Simulation summary

Task: estimate the DFT (LDA) result for corundum-type titanium(III) oxide (space group R-3c, rhombohedral) (+1% biaxial strain parallel to (10-10)) (remark: doubtful).
Answer: density of states within about 0.2 eV of the Fermi level 0.417 states/eV per atom

Task: estimate the RPBE result for HfZrWC (space group P-6m2, hexagonal) (ε_[0001] = -2%, uniaxial).
Answer: volume 16.6 Å³/atom

Task: estimate the DFT-PBE result for CdBeSSe (space group P3m1, trigonal).
Answer: lowest optical phonon at the zone centre (negative if imaginary) 74.97 cm⁻¹

Task: estimate the DFT-PBEsol result for In2GaP3 (space group I-4m2).
Answer: volume 23.5 Å³/atom

Task: estimate the optB88-vdW result for TaNbSi4 (space group P2).
Answer: density of states within about 0.4 eV of the Fermi level 0.295 states/eV per atom

Q: What does HSE06@PBE give for a sheet of ZrSn2S6 (-0.5% biaxial strain in its plane)?
A: The ionization energy is 7.22 eV.

Q: What does DFT-PBE give for a 2D sheet of Ta3S5Te (biaxial strain ε_∥ = +4%)?
A: The mean distance to the nearest neighbour is 2.495 Å, the height between the outermost atoms is 3.366 Å, the shortest distance from Ta to its first shell of neighbours is 2.385 Å and the longest distance from Ta to its first shell of neighbours is 2.686 Å.

Q: What does DFT-PBEsol give for ordered Hg0.25Zn0.75S (space group P3m1, trigonal) (under biaxial strain of +1.5% in the (0001) plane, other dimensions fixed)?
A: The mean electron mass is 0.10 m_e.

Task: estimate the rSCAN result for LaPbAlNbO6 (space group F-43m) (+2% biaxial strain in the (111) plane).
Answer: density of states within about 0.2 eV of the Fermi level 0.486 states/eV per atom

Q: What does PW91 give for 2H-GaAgO2?
A: The calculated smallest direct gap is 1.652 eV.
Experiment gives GaAgO2 (β, Pna21) a band gap of 2.1 eV.

Task: estimate the PET-OMAD-S+D3(BJ) (machine-learned potential) result for 3R-MoSSe (at 4 gigapascals).
Answer: volume 16.5 Å³/atom

Q: What does r²SCAN+rVV10 give for ordered Ge0.125Si0.875C (space group P3m1, trigonal) (ε_[0001] = -1%, uniaxial)?
A: The hole mass (harmonic mean over directions) is 0.630 m_e, the energy relative to the unstrained cell is 1.871 meV/atom and the uniaxial stress, positive in tension is -5.680 GPa.

Q: What does DFT-PBE give for YLuTa2O8 (space group P2, monoclinic) (ε = +3% along [100], all other strain components zero)?
A: The calculated smallest direct gap is 4.216 eV.

Q: What does DFT-PBE give for In2NAs (space group R3m, rhombohedral)?
A: The density of states within about 0.2 eV of the Fermi level is 0.195 states/eV per atom, the mean Fermi velocity is 3.627 10⁵ m/s, the Drude plasma energy (mean over directions) is 1.998 eV, the Drude plasma energy (in the basal plane) is 2.239 eV, the resistivity times mean free path, ρλ (mean over directions) is 55.69 10⁻¹⁶ Ω m² and the resistivity times mean free path, ρλ (in the basal plane) is 44.03 10⁻¹⁶ Ω m².

Q: What does DFT-PBE give for LaCo3Ni2In (space group P6_3/mmc, hexagonal)?
A: The volume is 15.2 Å³/atom.

Q: What does DFT-HSE06 give for a 2D sheet of MoSe2 (molybdenum diselenide)?
A: The ionization energy is 5.74 eV.

Task: estimate the DFT-PBE result for LiAgP2S6 (space group C2, monoclinic) (under biaxial strain of -1.5% in the (010) plane, other dimensions fixed).
Answer: calculated band gap 1.18 eV

Q: What does DFT-PBEsol give for a 2D sheet of HfPtSSe3 (remark: doubtful)?
A: The ionization energy is 5.42 eV.

Task: estimate the DFT-PBE result for RbO4Cl (space group F-43m, cubic) (+2.4% biaxial strain parallel to (001)).
Answer: energy relative to the unstrained cell 0.974 meV/atom and mean in-plane stress, positive in tension 0.403 GPa

Task: estimate the GLLB-SC result for Zn3SSe2 (space group P3m1, trigonal) (ε_[1-100] = +0.5%, uniaxial).
Answer: hole mass (harmonic mean over directions) 0.317 m_e

Q: What does DFT-PBEsol give for C11b Hf2Cu (remark: without LO-TO splitting)?
A: The top optical phonon is 162 cm-1.

Q: What does DFT-PBE give for a sheet of LaYGeI2 (+0.75% biaxial strain in its plane)?
A: The mean electron mass is 0.27 m_e.

Task: estimate the DFT (LDA) result for DyYN2 (space group P4/mmm, tetragonal).
Answer: calculated band gap 0.00 eV

Task: estimate the HSE03 result for a 2D sheet of GeTe (germanium telluride) (biaxial strain ε_∥ = +0.5%).
Answer: ionization energy 4.19 eV